When the gas-phase dissociative electron attachment e⁻ + SnCl4(thf) → SnCl4⁻ + THF (thf: tetrahydrofuran) is calculated with PBE0-D3(BJ)//ωB97X-D3(BJ) (remark: not checked against measurements), the thermochemical threshold energy at 0 K is -2.00 eV.